DFT results

Task: estimate the DFT (r2SCAN) result for HfTiCu₂Si₄ (space group P4mm).
Answer: ε_2^inter(0.5 eV) 51, ε_2^inter(0.75 eV) 24, ε_2^inter(1 eV) 26, ε_2^inter(1.25 eV) 24, ε_2^inter(1.5 eV) 28 and ε_2^inter(2 eV) 23

Task: estimate the DFT (r2SCAN) result for Hf₂RhIrGe₂ (space group Pmc2₁).
Answer: ε_2^inter(3 eV) 17 and ε_2^inter(5 eV) 10

Q: What does r²SCAN+U give for Ba₂BiMnO₆ (space group Fm-3m)?
A: The ε_2^inter(3 eV) is 1.5 and the ε_2^inter(5 eV) is 2.0.

Task: estimate the DFT (r2SCAN) result for Y₆As₃P₂S (space group C2/m).
Answer: ε_2^inter(0.5 eV) 0.70, ε_2^inter(0.75 eV) 0.24, ε_2^inter(1 eV) 0.22, ε_2^inter(1.25 eV) 0.26, ε_2^inter(1.5 eV) 2.1 and ε_2^inter(2 eV) 7.3

Task: estimate the DFT (r2SCAN) result for UHg2 (space group P6/mmm).
Answer: ε_2^inter(3 eV) 15 and ε_2^inter(5 eV) 5.8

Task: estimate the DFT (r2SCAN) result for W2Pd3Pt4 (space group C2/m).
Answer: ε_2^inter(3 eV) 33 and ε_2^inter(5 eV) 7.8

Q: What does DFT (r2SCAN) give for SrPt₂Al₂ (space group I4/mmm)?
A: The ε_2^inter(3 eV) is 4.9 and the ε_2^inter(5 eV) is 3.9.

Q: What does DFT (r2SCAN) give for YScZr₂ (space group Amm2)?
A: The ε_2^inter(3 eV) is 13 and the ε_2^inter(5 eV) is 4.9.

Task: estimate the DFT (r2SCAN) result for ScNi6Zn6 (space group Immm).
Answer: ε_2^inter(3 eV) 12 and ε_2^inter(5 eV) 5.7

Task: estimate the DFT (r2SCAN) result for ZrNiC (space group P-62m).
Answer: ε_2^inter(0.5 eV) 53, ε_2^inter(0.75 eV) 31, ε_2^inter(1 eV) 28, ε_2^inter(1.25 eV) 27, ε_2^inter(1.5 eV) 19 and ε_2^inter(2 eV) 19

Q: What does r²SCAN+rVV10 give for InSn₂Bi (space group I-42d)?
A: The ε_2^inter(3 eV) is 18 and the ε_2^inter(5 eV) is 6.2.

Task: estimate the DFT (r2SCAN) result for Pt₂SnSb₃ (space group Pm).
Answer: ε_2^inter(3 eV) 24 and ε_2^inter(5 eV) 8.0

Q: What does DFT (r2SCAN) give for Y₃Mg₃RhCu₂ (space group P-62m)?
A: The ε_2^inter(3 eV) is 9.2 and the ε_2^inter(5 eV) is 3.9.

Q: What does DFT (r2SCAN) give for rocksalt indium phosphide?
A: The ε_2^inter(3 eV) is 35 and the ε_2^inter(5 eV) is 6.7.

Q: What does DFT (r2SCAN) give for Ce2Ir5B2 (space group R-3m)?
A: The ε_2^inter(0.5 eV) is 47, the ε_2^inter(0.75 eV) is 46, the ε_2^inter(1 eV) is 52, the ε_2^inter(1.25 eV) is 45, the ε_2^inter(1.5 eV) is 38 and the ε_2^inter(2 eV) is 30.

Q: What does DFT (r2SCAN) give for Y3PdIn3Ge2 (space group P-62m)?
A: The ε_2^inter(3 eV) is 17 and the ε_2^inter(5 eV) is 6.9.